Q: What does r2SCAN give for NiCu7Zn4 in P-1?
A: The number of electrons in occupied 3d states per Ni atom is 9.0, the nickel 3d band centre (filled states only, Fermi level at zero) is -1.48 eV, the number of electrons in occupied 3d states per Cu atom is 9.8, the copper 3d band centre (filled states only, Fermi level at zero) is -3.21 eV, the number of electrons in occupied 3d states per Zn atom is 10 and the zinc 3d band centre (filled states only, Fermi level at zero) is -7.77 eV.

Task: estimate the r2SCAN+rVV10 result for RbLiWS4 in P21/m.
Answer: number of electrons in occupied 4p states per Rb atom 6.0, occupied Rb 4p band center relative to the valence band maximum -10.28 eV, number of electrons in occupied 5d states per W atom 4.6, number of electrons in occupied 3p states per S atom 4.6 and occupied S 3p band center relative to the valence band maximum -2.14 eV

Task: estimate the r2SCAN+rVV10 result for TiTeSe4 in Imma.
Answer: number of electrons in occupied 3d states per Ti atom 2.6, occupied Ti 3d band center relative to the valence band maximum -2.86 eV, number of electrons in occupied 5s states per Te atom 1.9, occupied Te 5s band center relative to the valence band maximum -12.07 eV, number of electrons in occupied 5p states per Te atom 3.2 and number of electrons in occupied 4p states per Se atom 4.5

Task: estimate the r2SCAN result for Pd6PtGe2 in R-3m.
Answer: number of electrons in occupied 4p states per Ge atom 2.7 and germanium 4p band centre (filled states only, Fermi level at zero) -4.43 eV

Task: estimate the r2SCAN result for ScZr2Zn9 in R-3m.
Answer: number of electrons in occupied 3d states per Sc atom 2.2, scandium 3d band centre (filled states only, Fermi level at zero) -1.47 eV, number of electrons in occupied 4d states per Zr atom 3.6, zirconium 4d band centre (filled states only, Fermi level at zero) -1.63 eV, number of electrons in occupied 3d states per Zn atom 10 and zinc 3d band centre (filled states only, Fermi level at zero) -7.55 eV

Q: What does r2SCAN give for AgRu(PO4)2 in C2/m?
A: The number of electrons in occupied 2p states per O atom is 5.0 and the oxygen 2p band centre (filled states only, Fermi level at zero) is -4.32 eV.

Task: estimate the r2SCAN+rVV10 result for La7SnCl12 in R-3.
Answer: number of electrons in occupied 5d states per La atom 1.7, lanthanum 5d band centre (filled states only, Fermi level at zero) -3.58 eV, number of electrons in occupied 4f states per La atom 0.2, lanthanum 4f band centre (filled states only, Fermi level at zero) -3.22 eV, number of electrons in occupied 5s states per Sn atom 1.3 and tin 5s band centre (filled states only, Fermi level at zero) -7.48 eV

Q: What does r2SCAN give for MnFeAs in P-62m?
A: The number of electrons in occupied 3d states per Mn atom is 5.6, the manganese 3d band centre (filled states only, Fermi level at zero) is -3.08 eV, the number of electrons in occupied 3d states per Fe atom is 6.8, the iron 3d band centre (filled states only, Fermi level at zero) is -2.69 eV, the number of electrons in occupied 4s states per As atom is 1.6 and the arsenic 4s band centre (filled states only, Fermi level at zero) is -12.58 eV.